First-principles data

Compound; Symmetry; Functional; Enthalpy of formation [eV atom⁻¹]
Zr2HfGeO8; Pm; SevenNet-l3i5 (machine-learned potential); -2.83